DFT results

Within r2SCAN+D3(BJ), tetragonal RuWVTa (P4mm, #99) is found to have a volume of 14.9 Å³/atom.